Simulation summary

1. InGaZnO₄ with an amorphous structure, O atom (of a hydroxyl; neighbours Ga at 1.88 Å (which has 4 O), Zn at 2.06 Å (5 O); H at 0.992 Å; 0.99 Å from the defect) at interstitial H (charge +1; as a hydroxyl; nearest metals Zn at 2.3 Å, Ga at 2.4 Å, Zn at 2.8 Å, In at 3.0 Å and Ga at 3.1 Å): LAK on r²SCAN geometries (remark: such values missed their lab check; a learned potential made the glass; the structure isn't a minimum in HSE06; includes a lasting rearrangement of the glass) ¹⁷O quadrupolar coupling constant C_Q -4.92 MHz, quadrupolar asymmetry 0.49